DFT results

Within GGA-PBEsol, tetragonal (P42/nmc) HfO2 with Mg on 6.25% of the cation sites and Ta on 12.5% of the cation sites (stress-free, one quasi-random Hf26Ta4Mg2O64 cell) (remark: not checked against measurements; the tetragonal cell is distorted, and is tetragonal only on average) is found to have a mean optical permittivity of 5.20.
Within HSE06 hybrid DFT, Pca2₁ ZrO2 with 3.12% Co on cation sites, compensated by vacancies on 1.56% of O sites (cell and ions relaxed to zero stress, single Zr31CoO63 SQS cell) (remark: not checked against measurements; the cell is held, and may deform if free) is found to have a mean optical permittivity of 4.65.
polar orthorhombic (Pca21) ZrO2 with Tm on 12.5% of the cation sites and compensating vacancies on 3.12% of the O sites (stress-free, one quasi-random Zr28Tm4O62 cell) was studied in r2SCAN+rVV10 (remark: not checked against measurements), where its mean optical permittivity equals 4.89.
monoclinic HfO2 (P21/c) alloyed with Sc and Ta at 12.5% and 12.5% of the metal sites, respectively (cell and ions relaxed to zero stress, single Hf24Sc4Ta4O64 SQS cell) was studied in DFT-LDA (remark: not checked against measurements), where its mean optical permittivity equals 5.13.
Within GGA-PBEsol, tetragonal ZrO2 (P42/nmc) whose cation sites are 6.25% La and 3.12% Ge and whose O sites are 1.56% vacant for charge compensation (cell and ions relaxed to zero stress, single Zr29La2GeO63 SQS cell) (remark: not checked against measurements) is found to have a mean optical permittivity of 5.48.
ZrO2 in the monoclinic P21/c phase with cation-site fractions of 12.5% Al and 6.25% Ti and a compensating O-site vacancy fraction of 3.12% (cell and ions relaxed to zero stress, single Zr26Al4Ti2O62 SQS cell) was studied in DFT-LDA (remark: not checked against measurements), where its mean optical permittivity equals 5.09.
P42/nmc tetragonal HfO2, Gd on 6.25% of cation sites, compensating O vacancies on 1.56% of O sites (+3% biaxial strain relative to the polar phase's (001) plane, lowest-energy orientation for this phase, one Hf30Gd2O63 SQS cell) was studied in DFT-LDA (remark: not checked against measurements; the tetragonal cell is distorted, and is tetragonal only on average), where its mean optical permittivity equals 4.93.
P42/nmc tetragonal ZrO2, Ga on 6.25% of cation sites, compensating O vacancies on 1.56% of O sites (-2% biaxial strain relative to the polar phase's (111) plane, lowest-energy orientation for this phase, one Zr30Ga2O63 SQS cell) was studied in DFT-LDA (remark: not checked against measurements), where its mean optical permittivity equals 5.47.
Lu-doped m-Hf0.5Zr0.5O2 (P21/c), 6.25 cat% Lu, with 1.56% compensating O vacancies (cell and ions relaxed to zero stress, single Hf15Zr15Lu2O63 SQS cell) was studied in HSE06 hybrid DFT (remark: not checked against measurements), where its mean optical permittivity equals 4.33.
Within r2SCAN meta-GGA, polar orthorhombic (Pca21) ZrO2 with Ge on 9.38% of the cation sites (stress-free, one quasi-random Zr29Ge3O64 cell) (remark: not checked against measurements; the polar phase is strongly distorted) is found to have a mean optical permittivity of 4.93.
tetragonal HfO2 (P42/nmc) whose cation sites are 6.25% La and 6.25% Al and whose O sites are 3.12% vacant for charge compensation (cell and ions relaxed to zero stress, single Hf28La2Al2O62 SQS cell) was studied in r2SCAN+rVV10 (remark: not checked against measurements; the tetragonal cell is distorted, and is tetragonal only on average), where its mean optical permittivity equals 4.64.
Sn-doped monoclinic HfO2 (P21/c) with 6.25% of cation sites substituted (cell and ions relaxed to zero stress, single Hf30Sn2O64 SQS cell) was studied in GGA-PBEsol (remark: not checked against measurements), where its mean optical permittivity equals 4.95.
tetragonal Hf0.5Zr0.5O2 (P42/nmc) whose cation sites are 6.25% Al and 3.12% Ce and whose O sites are 1.56% vacant for charge compensation (cell and ions relaxed to zero stress, single Zr15Hf14Al2CeO63 SQS cell) was studied in HSE06 hybrid DFT (remark: not checked against measurements; the tetragonal cell is distorted, and is tetragonal only on average; the cell is held, and may deform if free), where its mean optical permittivity equals 4.49.
Within GGA-PBEsol, P42/nmc tetragonal Hf0.5Zr0.5O2, Sc on 12.5% of cation sites, compensating O vacancies on 3.12% of O sites (0% biaxial strain relative to the polar phase's (001) plane, lowest-energy orientation for this phase, one Hf14Zr14Sc4O62 SQS cell) (remark: not checked against measurements; the tetragonal cell is distorted, and is tetragonal only on average) is found to have a mean optical permittivity of 5.20.
Ti-doped monoclinic HfO2 (P21/c) with 25% of cation sites substituted (cell and ions relaxed to zero stress, single Hf24Ti8O64 SQS cell) was studied in r2SCAN+rVV10 (remark: not checked against measurements), where its mean optical permittivity equals 5.09.
P42/nmc tetragonal HfO2, Al on 6.25% of cation sites, compensating O vacancies on 1.56% of O sites (+3% biaxial strain relative to the polar phase's (111) plane, lowest-energy orientation for this phase, one Hf30Al2O63 SQS cell) was studied in r2SCAN+rVV10 (remark: not checked against measurements; the tetragonal cell is distorted, and is tetragonal only on average), where its mean optical permittivity equals 4.56.
Within r2SCAN+rVV10, Pca2₁ HfO2 with 12.5% Nd on cation sites, compensated by vacancies on 3.12% of O sites (cell and ions relaxed to zero stress, single Hf28Nd4O62 SQS cell) (remark: not checked against measurements; the polar phase is strongly distorted) is found to have a mean optical permittivity of 4.65.
the tetragonal P42/nmc phase of HfO2 with 25% Zr on cation sites, the dopants filling neighbouring cation planes one after another, planes normal to the polar phase's c axis (fully relaxed Hf24Zr8O64 supercell) was studied in DFT-LDA (remark: not checked against measurements), where its mean optical permittivity equals 5.32.
Within GGA-PBEsol, P42/nmc tetragonal Hf0.5Zr0.5O2, Ga on 6.25% of cation sites, compensating O vacancies on 1.56% of O sites (-1% biaxial strain relative to the polar phase's (001) plane, lowest-energy orientation for this phase, one Hf15Zr15Ga2O63 SQS cell) (remark: not checked against measurements) is found to have a mean optical permittivity of 5.30.
La,F-codoped t-Hf0.5Zr0.5O2 (P42/nmc) with 6.25% La on the cation sublattice and 3.12% F on the anion sublattice (cell and ions relaxed to zero stress, single Hf15Zr15La2O62F2 SQS cell) was studied in HSE06 hybrid DFT (remark: not checked against measurements; the tetragonal cell is distorted, and is tetragonal only on average), where its mean optical permittivity equals 4.49.
Within r2SCAN+rVV10, P42/nmc-phase Hf0.5Zr0.5O2 (tetragonal) (+3% biaxial strain relative to the polar phase's (101) plane, lowest-energy orientation for this phase, one Hf16Zr16O64 SQS cell) (remark: not checked against measurements; the tetragonal cell is distorted, and is tetragonal only on average) is found to have a mean optical permittivity of 4.85.
HfO2 in the tetragonal P42/nmc phase with 3.12% tin substitution on the cation sublattice (cell and ions relaxed to zero stress, single Hf31SnO64 SQS cell) was studied in HSE06 hybrid DFT (remark: not checked against measurements), where its mean optical permittivity equals 4.45.
Within r2SCAN+rVV10, Sc-doped m-Hf0.25Zr0.75O2 (P21/c), 6.25 cat% Sc, with 1.56% compensating O vacancies (cell and ions relaxed to zero stress, single Zr23Hf7Sc2O63 SQS cell) (remark: not checked against measurements) is found to have a mean optical permittivity of 4.77.
ZrO2:La (tetragonal P42/nmc, 12.5 cat.% La, compensating V_O at 3.12% of O sites, dopants sequentially filling adjacent cation planes ⊥ polar-phase c axis) (fully relaxed Zr28La4O62 supercell) was studied in r2SCAN+rVV10 (remark: not checked against measurements; the tetragonal cell is distorted, and is tetragonal only on average), where its mean optical permittivity equals 4.98.
tetragonal (P42/nmc) ZrO2 with Y on 3.12% of the cation sites and Nb on 3.12% of the cation sites (stress-free, one quasi-random Zr30YNbO64 cell) was studied in HSE06 hybrid DFT (remark: not checked against measurements), where its mean optical permittivity equals 4.74.
P42/nmc tetragonal HfO2, Cr on 6.25% of cation sites, compensating O vacancies on 1.56% of O sites (cell and ions relaxed to zero stress, single Hf30Cr2O63 SQS cell) was studied in r2SCAN meta-GGA (remark: not checked against measurements; the tetragonal cell is distorted, and is tetragonal only on average), where its mean optical permittivity equals 4.68.
Within HSE06 hybrid DFT, monoclinic (P21/c) ZrO2 with Al on 3.12% of the cation sites and Ta on 3.12% of the cation sites (stress-free, one quasi-random Zr30AlTaO64 cell) (remark: not checked against measurements) is found to have a mean optical permittivity of 4.50.
Within HSE06 hybrid DFT, P42/nmc tetragonal ZrO2, Ni on 9.38% of cation sites, compensating O vacancies on 4.69% of O sites (cell and ions relaxed to zero stress, single Zr29Ni3O61 SQS cell) (remark: not checked against measurements; the tetragonal cell is distorted, and is tetragonal only on average) is found to have a mean optical permittivity of 4.65.
P42/nmc tetragonal Hf0.5Zr0.5O2, Gd on 12.5% of cation sites, compensating O vacancies on 3.12% of O sites (cell and ions relaxed to zero stress, single Hf14Zr14Gd4O62 SQS cell) was studied in r2SCAN meta-GGA (remark: not checked against measurements; the tetragonal cell is distorted, and is tetragonal only on average; nearer to cubic than to tetragonal), where its mean optical permittivity equals 4.81.
Within HSE06 hybrid DFT, Hf0.5Zr0.5O2 in the monoclinic P21/c phase with cation-site fractions of 12.5% Al and 6.25% Ge and a compensating O-site vacancy fraction of 3.12% (cell and ions relaxed to zero stress, single Hf13Zr13Al4Ge2O62 SQS cell) (remark: not checked against measurements) is found to have a mean optical permittivity of 4.16.
Within r2SCAN meta-GGA, charge-compensated La/Y co-doped polar orthorhombic HfO2 (Pca2_1) with La on 6.25% and Y on 6.25% of cation sites and vacancies on 3.12% of O sites (cell and ions relaxed to zero stress, single Hf28La2Y2O62 SQS cell) (remark: not checked against measurements) is found to have a mean optical permittivity of 4.60.
Al-doped m-Hf0.5Zr0.5O2 (P21/c), 12.5 cat% Al, with 3.12% compensating O vacancies (cell and ions relaxed to zero stress, single Hf14Zr14Al4O62 SQS cell) was studied in HSE06 hybrid DFT (remark: not checked against measurements), where its mean optical permittivity equals 4.22.